Simulation summary

compound	system	functional	remark	log10 of the forward rate constant in s⁻¹ (200 °C)	log10 of the forward rate constant in s⁻¹ (300 °C)	log10 of the forward rate constant in s⁻¹ (400 °C)
the reaction SiI3N(C(CH3)(NCH3))(CH3)* → Me-amd* + SiI3* on Si-terminated MnP-type RhSi(011) (axes b < a < c)	Me-amd: N,N'-dimethylacetamidinate	harmonic transition-state theory on r2SCAN+rVV10//rev-vdW-DF2	the same calculation in rev-vdW-DF2 missed its lab check on barriers; a lower, chelated state may have been missed; only an estimate, as no saddle converged; a reactant or product has no intact minimum; further bonds break past the saddle	5.7	7.1	8.1